DFT results

V<sub>3</sub>Zn<sub>2</sub>N (P4<sub>1</sub>32, No. 213), (111) surface by r2SCAN => surface energy per unit area 2.58 J m⁻²